PBEsol gives LaAlGa2O6 (R3) a m_h* (harmonic average over directions) of 1.947 mₑ. PBEsol gives K2TaSbO6 (P4/mmm) (remark: doubtful) a m_h* (harmonic average over directions) of 1.207 mₑ. r2SCAN gives monoclinic ZrO2 (P21/c) (+1.5% uniaxial strain along [010], other dimensions held) (remark: doubtful) a m_h* (harmonic average over directions) of 2.863 mₑ. r²SCAN+rVV10 predicts that KLaO6Sn2 (P4/mmm) (+2% biaxial strain in the (110) plane) has a m_h* (harmonic average over directions) of 1.916 mₑ, an energy relative to the unstrained structure of 10.60 meV atom⁻¹ and a mean biaxial stress (tension positive) of 6.217 GPa. r2SCAN predicts that HfO8Si2Sn (I-4m2) has a m_h* (harmonic average over directions) of 2.342 mₑ. PBE gives ordered Mg0.2Hg0.2Zn0.6Te (R3m) a m_h* (harmonic average over directions) of 0.160 mₑ. PBEsol predicts that AlInO3 (R3c) has a m_h* (harmonic average over directions) of 2.700 mₑ, a Voigt–Reuss–Hill shear modulus of 101.8 GPa, a Young's modulus (Voigt–Reuss–Hill average) of 257.2 GPa, a second-order elastic constant C11 of 375.9 GPa and a second-order elastic constant C12 of 155.3 GPa. PBE gives an isolated sheet of Bi2Te4Zn (+3.6% biaxial strain in its plane) (remark: doubtful) a m_h* (harmonic average over directions) of 1.538 mₑ.